rhombohedral Y8CP3Se3 (No. 166), neutral native C interstitial, 30-atom simulation cell, with respect to the elemental phases by PET-MAD-S 1.6 (machine-learned potential) => formation enthalpy -0.5 eV
tetragonal Ca2Pt4SnSi3 (No. 115), neutral Ca vacancy defect, 30-atom simulation cell, with respect to the elemental phases by PET-OMat-S (machine-learned potential) => formation enthalpy 3.1 eV
rhombohedral AlBAs2 (No. 160), neutral As antisite on the Al site (site 2 of 2), 72-atom simulation cell, with respect to the elemental phases by PBEsol+D3 (remark: doubtful: it includes the strain energy of another functional's geometry) => formation enthalpy 2.0 eV
rhombohedral SrMg2Ag2Sn2 (No. 166), neutral native Sn interstitial, 28-atom simulation cell, with respect to the elemental phases by r²SCAN => formation enthalpy 1.5 eV